First-principles data

1. AgNaS [P6_3/mmc]: r2SCAN meta-GGA energy of formation -0.70 eV/atom
2. Ti3NbN4 [Pmmm]: MS-PBEl (remark: doubtful: it includes the strain energy of another functional's geometry) energy of formation -1.48 eV/atom
3. CuLaAs [P6_3/mmc]: r2SCAN+D3(BJ) energy of formation -1.08 eV/atom
4. Ti6AlSi [P-6m2]: r2SCAN+SOC energy of formation -0.40 eV/atom
5. Pd5CoGeSi2 [Amm2]: AM05 (remark: doubtful: it includes the strain energy of another functional's geometry) energy of formation -0.62 eV/atom
6. NiIrW2 [Pmm2]: DFT (PBEsol) energy of formation -0.14 eV/atom
7. Bi2Cr3 [R-3m]: DFT-LDA energy of formation 0.40 eV/atom
8. ZnRbCsTe [F-43m]: PET-OMat-S (machine-learned potential) energy of formation -0.55 eV/atom
9. RhV [P2/m]: PET-OMat-S (machine-learned potential) energy of formation -0.38 eV/atom
10. RuMo2TiN4 [P-3m1]: SevenNet-0 (machine-learned potential) energy of formation -0.49 eV/atom
11. GaNiAs [P4/nmm]: DFT (PBEsol) energy of formation -0.21 eV/atom
12. VW3NbC5 [P3m1]: r2SCAN meta-GGA energy of formation -0.22 eV/atom
13. AlZn2CaSi [Imm2]: DFT (PBEsol) energy of formation -0.35 eV/atom
14. Cs2SiAs2 [Ibam]: PBEsol+D3(BJ) energy of formation -0.62 eV/atom
15. In2BaP2 [R-3m]: PET-OMat-S+D3(BJ) (machine-learned potential) energy of formation -0.58 eV/atom
16. InZn2AgO4 [I-42m]: r2SCAN meta-GGA energy of formation -1.28 eV/atom
17. Sn2GeC9 [P3m1]: SevenNet-l3i5 (machine-learned potential) energy of formation 0.90 eV/atom
18. BiLuLi2Te4 [P2/m]: optB88-vdW (remark: doubtful: it includes the strain energy of another functional's geometry) energy of formation -0.91 eV/atom
19. Ga3Cu3SiSe8 [P-4]: HSE06 hybrid DFT energy of formation -0.61 eV/atom
20. TiZr4 [R-3m]: HSE06 hybrid DFT (remark: doubtful: it includes the strain energy of another functional's geometry) energy of formation 0.25 eV/atom
21. Ir4ZrMg3 [P4/mmm]: SevenNet-0 (machine-learned potential) energy of formation -0.54 eV/atom
22. GeMo3C3Sn [Amm2]: DFT-LDA (remark: doubtful: it includes the strain energy of another functional's geometry) energy of formation 0.60 eV/atom
23. InCa2NaBr6 [R3]: r2SCAN meta-GGA energy of formation -1.98 eV/atom
24. MgNaP [P-6m2]: r2SCAN meta-GGA energy of formation -0.55 eV/atom
25. InScRb2I2Br4 [P-1]: DFT-LDA (remark: doubtful: it includes the strain energy of another functional's geometry) energy of formation -1.68 eV/atom
26. LiN3 [R-3m]: DFT-LDA energy of formation -0.61 eV/atom; vs observed: LiN3 (C2/m): formation enthalpy = 2.6 kcal/mol (298 K)
27. LaMg4 [I4/m]: r2SCAN meta-GGA energy of formation -0.07 eV/atom
28. ordered Ba0.25Sr0.75Al2 [P3m1]: SCAN (remark: doubtful: it includes the strain energy of another functional's geometry) energy of formation -0.24 eV/atom
29. TiNb2Au9 [P-3m1]: r2SCAN meta-GGA energy of formation 0.07 eV/atom
30. SnTiHf2C4 [P3m1]: WC energy of formation -0.01 eV/atom
31. GaInSe3 [Cc]: rev-vdW-DF2 (remark: doubtful: it includes the strain energy of another functional's geometry) energy of formation -0.52 eV/atom
32. InBiO4 [P2/c]: r2SCAN meta-GGA energy of formation -1.30 eV/atom